Simulation summary

HSE06//r²SCAN+rVV10 run on initially clean amorphous InGaZnO4 after adsorption of 6.0 HCl/nm², cell area 1.16 nm² (remark: a rebuilt layer, which a real surface needn't reach; one patch of a glass that a learned potential made) finished: surface-modification-induced change in vacuum level relative to the electrostatic potential at the slab center = 0.32 eV
scalar-relativistic ωB97M-V run on pair of neutral Sc and Te atoms in vacuum, spin treatment: unrestricted, state: lowest found (remark: unlike r2SCAN's) finished: net number of unpaired spins at a separation of 1.1 Å = 1, net number of unpaired spins at a separation of 1.5 Å = 1